Calculated properties

VPtTe4 (P2/m); DFT (PBEsol); average volume per atom: 24.9 Å^3/atom
Bi2FeAlO6 (P4/mmm), at 6 GPa; PET-OMat-S (machine-learned potential); average volume per atom: 10.8 Å^3/atom